Simulation summary

1. Y₂HfP₃ (space group I4/mmm), (0 0 1)-oriented surface, 16.3 Å thick layer: PBEsol density of states N(E) averaged over approximately EF ± 0.2 eV 0.302 states/eV per atom
2. yttrium disilicide, (110)-oriented film, thickness ≈ 8 Å, La substituted for the outermost Y: PBEsol density of states N(E) averaged over approximately EF ± 0.2 eV 0.441 states/eV per atom
3. iron disilicide (space group P4/mmm), (1 1 0)-oriented surface, 5.7 Å thick layer: HISS density of states N(E) averaged over approximately EF ± 0.2 eV 0.450 states/eV per atom
4. Sn₄BiTe₅ (space group I4/m), (1 1 0)-oriented surface, 21.1 Å thick layer: LDA (remark: doubtful) density of states N(E) averaged over approximately EF ± 0.2 eV 0.446 states/eV per atom
5. RhCuSe4 (space group P2/m), (100) surface, 9.6 Å film: r2SCAN+SOC density of states N(E) averaged over approximately EF ± 0.2 eV 0.603 states/eV per atom
6. Hf₅Ru₄Co (space group P4/mmm), (1 0 1)-oriented surface, 12.5 Å thick layer: PBEsol density of states N(E) averaged over approximately EF ± 0.2 eV 0.535 states/eV per atom
7. MgScZn₃ (space group Cmcm), (0 0 1)-oriented surface, 8.7 Å thick layer: r2SCAN+rVV10 density of states N(E) averaged over approximately EF ± 0.2 eV 0.697 states/eV per atom
8. Y₂Sb, (001)-oriented film, thickness ≈ 8 Å, Sc substituted for the outermost Y: PBEsol+SOC density of states N(E) averaged over approximately EF ± 0.2 eV 1.017 states/eV per atom